Computed values

We ran PET-OMAD-S (machine-learned potential) on A15 Nb3Ga (space group Pm-3n) and found that its E_f is -0.20 eV atom⁻¹.
We ran PBE+D3(BJ) on rock-salt NaF and found that its E_f is -2.79 eV atom⁻¹. Measurements on it find a formation enthalpy of -571 kJ/mol (298 K).
When HfZrTi2N4 (space group I-4m2) is calculated with PET-MAD-S 1.6 (machine-learned potential), the E_f is -1.93 eV atom⁻¹.
When In2BPSb2 (space group I-4m2) is calculated with PET-OMAD-S (machine-learned potential), the E_f is 0.18 eV atom⁻¹.
When HfZrV2N4 (space group P4/mmm) is calculated with PBEsol, the E_f is -1.41 eV atom⁻¹.
We ran LDA on Au2AgIn (space group P3m1) and found that its E_f is -0.01 eV atom⁻¹.
When HfTiSi4 (space group F222) is calculated with PBEsol, the E_f is -0.62 eV atom⁻¹.
We ran PBEsol on VTaNbC3 (space group I4mm) and found that its E_f is -0.57 eV atom⁻¹.
We ran r²SCAN+rVV10 on GaB2N2P (space group I-4m2) and found that its E_f is -0.45 eV atom⁻¹.
We ran PBEsol on Ni3CuIn2 (space group P-6m2) and found that its E_f is -0.05 eV atom⁻¹.
We ran LDA on CaMg2C3N6 (space group C2/m) and found that its E_f is -0.89 eV atom⁻¹.
We ran LDA on MgCd2S3 (space group I-4m2) (remark: doubtful: it includes the strain energy of another functional's geometry) and found that its E_f is -0.96 eV atom⁻¹.
When CaAuSb (space group F-43m) is calculated with LDA, the E_f is -0.88 eV atom⁻¹.
We ran r2SCAN on cristobalite-type BPO4 (space group I-4) and found that its E_f is -2.53 eV atom⁻¹.
We ran PBEsol on ScYAl2N4 (space group P4mm) and found that its E_f is -1.48 eV atom⁻¹.
We ran r2SCAN on Sc2InAlN4 (space group Cmmm) and found that its E_f is -1.35 eV atom⁻¹.
When Ag2In3 (space group P-3m1) is calculated with PBEsol, the E_f is 0.00 eV atom⁻¹.
When Rb4BrF3 (space group Pm-3m) is calculated with PBE, the E_f is -2.32 eV atom⁻¹.
We ran LDA on HfNbSi (space group P3m1) and found that its E_f is -0.18 eV atom⁻¹.
We ran r2SCAN on GaAl2As2Sb (space group I-4m2) and found that its E_f is -0.42 eV atom⁻¹.
We ran optB88-vdW on SrCaZnN2 (space group Cmcm) (remark: doubtful: it includes the strain energy of another functional's geometry) and found that its E_f is -0.82 eV atom⁻¹.
We ran PET-OMat-S+D3(BJ) (machine-learned potential) on B4C3 (space group R-3m) and found that its E_f is 0.24 eV atom⁻¹.
When AgZn2 (space group I4/mcm) is calculated with PW91 (remark: doubtful: it includes the strain energy of another functional's geometry), the E_f is 0.12 eV atom⁻¹.
When CuIr (space group P-6m2) is calculated with LDA, the E_f is 0.16 eV atom⁻¹.